First-principles data

formula & symmetry & case & functional & remark & result \\
\hline
Mo & Im-3m & in biaxial tension in (100), equal strains in the plane, free along its normal & DFT-r2SCAN & - & in-plane normal stress σ_[010] at σ_max (+ for tension) 30.6 GPa; normal stress along the in-plane direction transverse to [010] at the highest stress (tensile positive, compressive negative) 30.6 GPa; shortest Mo–Mo bond length at peak stress among bonds present in the unstrained crystal 2.84 Å; largest separation of initially neighboring molybdenum atoms at the highest stress reached 3.42 Å \\
amorphous SiO₂ with 4.1 OH/nm² & - & reaction [C2F3O2]* + Ru(EtCp)2 → EtCp* + [C2F3O2]Ru(EtCp) (Ru(EtCp)2 = bis(ethylcyclopentadienyl)ruthenium) at a full inhibitor layer of CF3COOH (bound by CF3COOH + OH* → C2O2F3* + H2O; 3.4 per nm²), less one molecule per cell,, 10 Pa gas pressure, 1.45 nm² cell & transition-state theory on r2SCAN+rVV10 & not checked against measurements; a higher saddle may lie on the way; from a constrained structure, not a true saddle; one patch of a glass that a learned potential made; the slab has a lower form; with estimated vibrations & log10 of the prefactor of the reaction from the adsorbed state in s⁻¹ at 250 °C 11.1; decadic logarithm of the rate coefficient in s⁻¹ for reaction out of the adsorbed state at 250 °C -12.8 \\
bare (110) face of RuAl & - & O atom (bonded to C, and to Ru of the surface; one of 3 alike) of intact adsorbed tricarbonyl(2,3-dimethylbutadiene)ruthenium, 1.00 nm⁻² coverage & r2SCAN on r2SCAN+rVV10 geometries & at best metastable, as a reacted form is lower & ground-state q_Bader(O) -1.14 e; QTAIM charge of O in the presence of the core hole, including the hole's charge -0.76 e; increase in the adsorbate's Bader electron population with the core hole (an overestimate of the charge transfer) 0.87; full span of initial-state O 1s XPS shifts within the set of like atoms (highest − lowest) 0.07 eV \\
SiCl₃ on the Si-terminated C49-TiSi₂(021) surface (a < c < b) & - & - & rev-vdW-DF2 & - & d_min(Si_ads-Si_surf) 2.34 Å; longest chlorine-silicon bond length in the adsorbate 2.08 Å \\
bare (110) face of tungsten & - & reaction [I]* + HfCl4 → Cl* + [I]HfCl3* at a full inhibitor layer of iodoethane (bound by EtI → C2H4* + I* + ½ H2; 2.7 per nm²), less one molecule per cell,, in-plane cell area 1.48 nm² & r2SCAN+rVV10 & the reference layer relaxed to a lower form & reacting Hf···I separation at the transition state 3.38 Å; reacting Hf···Cl separation at the transition state 2.69 Å; reacting Cl···W separation at the transition state 3.32 Å \\
180° ferroelectric domain wall lying in the (101̄0) plane of wurtzite Ga₀.₉₁₇B₀.₀₈₃N & - & IDB* zigzag wall, one random alloy configuration, 216-site supercell & HSE06 on r2SCAN+rVV10 geometries & not checked against measurements & DW energy 306 mJ/m²; average barrier to domain-wall displacement by one step with the wall constrained to stay planar 544 mJ/m² \\
single interstitial Co atom in a-SiOCN:H with 11% H & - & total cell charge +1, mean over cells of the lowest-energy site & DFT-r2SCAN & the glass is a bond-switching model & net atomic charge of Co from Bader analysis 0.71 e; total magnetisation 2 Bohr magnetons \\
amorphous InGaZnO4 of low density (5.53 g/cm³) & - & In atom (bonded to 5 O; 3.71 Å from the defect) at an O vacancy holding two H (charge +2; as one H on metal and a hydroxyl; the missing O was bonded to 4 In; nearest metals In at 2.3 Å, In at 2.3 Å, In at 2.3 Å, In at 2.6 Å and Ga at 3.6 Å) & LAK on r2SCAN geometries & such values missed their lab check, which had only other elements; a learned potential made the glass & C_Q(¹¹⁵In) 224 MHz \\
*CHNH₂ decomposition to *NH₂ + *CH over the Si-terminated (021) facet of ZrSi₂ (lattice constants c < a < b) & - & - & optB88-vdW//rev-vdW-DF2 & the same calculation in rev-vdW-DF2 missed its lab check & activation energy (E_a) relative to the adsorbed reactant state 1.30 eV \\
NiSi (nickel monosilicide) & Pnma & point defect Zn_{Si}, chemical potentials bounded by the elemental phases or spontaneous vacancy formation, competing compounds not considered & optB86b-vdW on r2SCAN geometries & not checked against measurements & dissolution energy of Zn from bulk Zn (Ni-rich) -0.51 eV; dissolution energy of Zn from bulk Zn (Si-rich) 0.47 eV \\
cubic gallium phosphide & - & Vac_{P}–Vac_{Ga}, charge -1, spin 1/2, about Cs symmetry, nucleus: Ga with 4 P at 2.36 to 2.38 Å, 3.75 Å from the atom with the most spin, mean of 2 alike & PBEsol on HSE06 geometries & this charge is never the stable one; the isotropic part lacks core polarization & isotropic hyperfine parameter a(⁶⁹Ga) 42.2 MHz; ⁶⁹Ga anisotropic hyperfine parameter b (A∥ = a + 2b) 2.47 MHz \\
B1-TiN(111)/fcc-Al(111) interface with Ti-terminated TiN & - & listed bottom to top, strain ≤ 3%, close-packed rows parallel & DFT-r2SCAN & an idealized interface & interlayer spacing (between the lower TiN and the upper Al) 2.24 Å; minimum interatomic distance d_min(N–Al) from the lower TiN slab to the upper Al slab 3.81 Å; minimum interatomic distance d_min(Ti–Al) from the lower TiN slab to the upper Al slab 2.80 Å \\
the aqueous equilibrium [TaO(OH)4(H2O)]⁻ ⇌ [TaO(OH)5]²⁻ + H⁺ & - & - & r2SCAN-D4/SMD//B3LYP-D4 with no outer waters and a literature proton hydration energy & the same calculation in ωB97M-V/SMD missed its lab check; the method's mean absolute error on like measurements is 4.0 log units & negative base-10 logarithm of the acid dissociation constant at 25 °C 15.1 \\
gas-phase reaction Ta(CF3)Cl4 → TaCl4 + CF3 & - & - & PBE0-D3(BJ) & - & enthalpy of bond dissociation at 298 K 187.8 kJ mol⁻¹; reaction entropy at 298 K and 1 bar 180 J/(mol K) \\
(2×1) reconstruction of clean Si(001) & - & band of the symmetric C-H stretch of CH3 bonded to Si (one mode per cell) at the reacting site after the step SiH3CH3(g) → SiH2CH3* + H* (at neighbouring atoms of two dimers in one row (bare Si and bare Ge)), 2.4 nm² per periodic cell & DFT-PBEsol & the product may have lower forms & avg. bond length (stretching bonds) 1.104 Å \\
α-Al2O3 & R-3c & Ge on Al's site, charge -1, no free-carrier scattering, 1e20 defects/cm³ & HSE06 (partly with r2SCAN force constants) + T-matrix and Boltzmann transport & the same calculation in r2SCAN missed its lab check on dopants that give free carriers; the defect's scattering is probably a little low & average inverse relaxation time for phonon-defect scattering at 2 THz 1.1 ns⁻¹; average inverse relaxation time for phonon-defect scattering at 3 THz 10 ns⁻¹; average inverse relaxation time for phonon-defect scattering at 4 THz 200 ns⁻¹; average inverse relaxation time for phonon-defect scattering at 6 THz 130 ns⁻¹; average inverse relaxation time for phonon-defect scattering at 8 THz 150 ns⁻¹; average inverse relaxation time for phonon-defect scattering at 12 THz 190 ns⁻¹ \\
Si-N bond breaking by H2O (aqueous, Si3N4 cluster model Si(NH₂)₂(OH)-N(SiH₃)₂) & - & neat H₂O, 3 added explicit H₂O, associative route other than the lowest-lying one located & ωB97M-V/SMD//B3LYP-D4 & this method missed its lab check; ωB97M-V's Si-N barriers are far below those from measured etch rates & Gibbs energy of activation at 25 °C taken as the largest increase from the reactants or any preceding minimum 74.8 kJ mol⁻¹ \\
1T-HfS2 & P-3m1 & Ta on Hf's site & r2SCAN+rVV10 & - & d_NN(Ta–S) at q = 0 2.46 Å; Δr(Ta) from the lattice site, q = 0 0.00 Å; d_NN(Ta–S) at q = -1 2.50 Å; Δr(Ta) from the lattice site, q = -1 0.00 Å \\
NiAl & Pm-3m & free-standing 0.79 nm diameter [100] nanowire, 12 atoms per repeat, as Al6Ni6 & RPBE on rescaled r2SCAN geometries & functionals differ widely on its moments; its moments gain little, and may vanish with more k-points & largest atomic moment, m_max 0.00 Bohr magnetons \\
YNiIn & P6̄2m & at the r2SCAN equilibrium geometry & r2SCAN + SOC & - & average carrier speed at the Fermi level 4.11 ×10⁵ m/s \\
Ta₂N (ditantalum nitride) & P3̄m1 & - & TASK & not checked against measurements & resistivity–mean free path product for transport along a, constant-λ approximation 11.4 ×10⁻¹⁶ Ω m²; (ρ₀λ)_c, constant mean free path 7.30 ×10⁻¹⁶ Ω m²; (ρ₀λ)_avg, average over transport directions, constant mean free path 9.62 ×10⁻¹⁶ Ω m² \\
O(2×2)/Ru(0001) surface with hcp-site O at 1/4 ML coverage & - & Si atom (bonded to 3 H and Cl) of intact adsorbed SiH3Cl, 0.99 nm⁻² coverage & PBEsol ΔSCF on r2SCAN+rVV10 geometries & not checked against measurements; at best metastable, as a reacted form is lower & Si 2p3/2 core-level shift (CLS) referenced to Si coordinated by 3 H and Cl in gas-phase SiH₃Cl, aligned to the vacuum level by adding the adsorbate-free surface's work function -1.50 eV \\
zinc blende GeSi & F4̄3m & point defect Ru_{Ge}, chemical potentials referenced to the elemental phases & rev-vdW-DF2 with HSE06 band edges & not checked against measurements & defect formation enthalpy with the Fermi energy at midgap 0.78 eV; lowest-formation-energy charge state at midgap 0.00 e \\
InAs (indium arsenide) & F4̄3m & slip by 1/6[11-2] on (111), glide set, 3% compressive strain normal to the slip plane, including the work done against the constant normal stress & DFT-r2SCAN & not checked against measurements & unstable stacking-fault energy, relaxed only along the normal 1151 mJ/m²; fraction of the full slip at which the generalized stacking fault energy peaks, relaxed only along the normal 0.5; maximum restoring stress, relaxation along the plane normal only 14.95 GPa; GSFE at full slip (normal relaxation only) 42.0 mJ/m² \\